| formula | space group | system | method | remark | result |
|---|---|---|---|---|---|
| gas-phase oxidative addition Rh(C2H4)(acac) + CH3CH2I → Rh(C2H4)(C2H5)(acac)I | - | acac: acetylacetonate | transition-state theory with Eckart tunneling on PBE0-D3(BJ)//ωB97X-D3(BJ) | the same calculation in ωB97M-V missed its lab check on rates; overstated, as the saddle lies below the reactants; may be far slower at low pressure; backside and radical paths weren't searched | log₁₀[k<sub>∞</sub>(100 °C)/(cm³ molec⁻¹ s⁻¹)] -11.7; log₁₀[k<sub>∞</sub>(200 °C)/(cm³ molec⁻¹ s⁻¹)] -12.5; log₁₀[k<sub>∞</sub>(300 °C)/(cm³ molec⁻¹ s⁻¹)] -13.1; log₁₀[k<sub>∞</sub>(400 °C)/(cm³ molec⁻¹ s⁻¹)] -13.4 |
| In<sub>4</sub>AsP<sub>3</sub> | P-43m | Ti interstitial defect (Ti<sub>i</sub>), an ordered alloy | r2SCAN+rVV10 | - | QTAIM charge of the Ti atom with the defect in the +4 charge state 1.55 e; QTAIM charge of the Ti atom with the defect in the +3 charge state 1.45 e; QTAIM charge of the Ti atom with the defect in the +2 charge state 1.29 e; QTAIM charge of the Ti atom with the defect in the +1 charge state 1.07 e |
| α-quartz SiO2(0001) with 9.7 geminal silanols per nm² | - | recoil ejection of H from the surface, kick along the outward normal to the H atom, which has 1 H-O bond to the surface and is outermost, 1.44 nm² cell at 0 K | r2SCAN molecular dynamics | not checked against measurements | outward kinetic energy of escaped hydrogen (estimated, 7.591 eV recoil) 0.28 eV; outward kinetic energy of escaped hydrogen (estimated, 8.298 eV recoil) 1.19 eV |
| reaction of adsorbed CH<sub>3</sub>OH with adsorbed F to give adsorbed CH<sub>3</sub>O and adsorbed HF on Mo(110) pre-covered with 7.1 F atoms per nm² | - | 1.12 nm² cell | harmonic transition-state theory on RPBE//rev-vdW-DF2 | the layer rearranges into a higher form than its reference, and a lower one may exist; an adsorbed state may be short-lived | base-10 logarithm of the per-site reverse rate constant in s⁻¹ at 300 °C and unit coverages 12.6 |
| gaseous In(NH2)2 | - | name: diamidoindium | binary-encounter-Bethe (BEB) theory on Hartree-Fock orbitals with an ωB97M-V threshold | not checked against measurements | total electron-impact ionization cross section at 8 eV 0.0390 Å²; total electron-impact ionization cross section at 10 eV 0.328 Å²; total electron-impact ionization cross section at 12 eV 0.934 Å²; total electron-impact ionization cross section at 15 eV 2.01 Å²; total electron-impact ionization cross section at 20 eV 3.89 Å²; total electron-impact ionization cross section at 30 eV 6.42 Å² |
| Mg and Ta co-doped wurtzite AlN (25% and 12.5% of cation sites, respectively) | - | (0001) film at 0% biaxial strain, one quasi-random Al30Mg12Ta6N48 cell, single domain | DFT (LDA) | not checked against measurements | stress-form piezoelectric constant (e33) 2.31 C m⁻²; stress-form piezoelectric constant (e31) -0.62 C m⁻²; stress-form piezoelectric constant (e15) -0.31 C m⁻²; clamped-film piezoelectric coefficient e<sub>31</sub>,f -1.89 C m⁻² |
| Si on Hf's site in free-standing monolayer 1T-HfS2 | - | - | r2SCAN+rVV10 | such values missed their lab check | transition level (2+/0) above E<sub>v</sub> -0.21 eV; transition level (2+/0) below E<sub>c</sub> 1.83 eV; ε(+2/0) − E<sub>vac</sub> -6.91 eV |
| amorphous InGaZnO<sub>4</sub> cooled from the melt at 3 K/ps | - | Ga atom (with a share of the trapped electrons; neighbours O at 1.84, 1.89 and 1.90 Å; nearest metal In at 2.60 Å; 2.03 Å from the defect) at an O vacancy holding one H (charge -1; as H on metal; the missing O was bonded to 1 Ga and 3 Zn; nearest metals Zn at 2.0 Å, Ga at 2.0 Å, In at 2.1 Å, Zn at 2.8 Å and Ga at 2.9 Å) | HSE06 ΔSCF on r2SCAN geometries | not checked against measurements; a learned potential made the glass; metals trap two of the electrons, and in HSE06 such forms are almost never as stable as charge +1; without the cell's charged background, about 0.2 eV higher per unit of positive charge | Ga 2p core-level binding energy shift relative to the Ga average in the defect-free film -0.71 eV |
| thiophene adsorbed on bare monoclinic HfO2(-111) | - | coverage 0.76 per nm², intact | RPBE-D3//r2SCAN+rVV10 | not checked against measurements | adsorbate binding energy E<sub>b</sub> (more negative = stronger binding) -0.83 eV |
| Pd<sub>2</sub>Al<sub>3</sub> | P-3m1 | jump of one matrix palladium atom into an adjacent vacant palladium site, 4.3 Å jump with fractional vector 0.33, 0.67, 0.69 | RPBE + a wind-force scattering model | the same calculation in r2SCAN missed its lab check; its sign is often wrong in transition metals; the jump passes through an intermediate minimum | electron-wind parameter K = ρZ_wind for I ∥ jump vector, counted negative when the wind drives the atom along the electron flow -233 μΩ cm |
| amorphous In-Ga-Zn-O (In:Ga:Zn = 3:1:1) | - | O atom (bonded to 2 In and 1 Ga; 2.87 Å from the defect) at an O vacancy (charge 0; the missing O was bonded to 1 In and 2 Ga; nearest metals Ga at 1.6 Å, In at 1.7 Å, Ga at 2.4 Å, Zn at 2.6 Å and In at 3.4 Å) | DFT-r2SCAN | such values missed their lab check; a learned potential made the glass | C_Q(¹⁷O) 4.45 MHz; η<sub>Q</sub> 0.73 |
| surface reaction Ta(NH)Cl<sub>3</sub>(ads) → Ta(HCl)NCl<sub>2</sub>(ads) on N-terminated ε-TaN(10-11) | - | - | harmonic transition-state theory on RPBE//rev-vdW-DF2 | no saddle, and the path may rise further | log10 of the forward rate coefficient in s⁻¹ at 200 °C -7.7; log10 of the forward rate coefficient in s⁻¹ at 300 °C -3.9; log10 of the forward rate coefficient in s⁻¹ at 400 °C -1.2; log10 k<sub>b</sub>(300 °C) in s⁻¹, backward reaction 8.4 |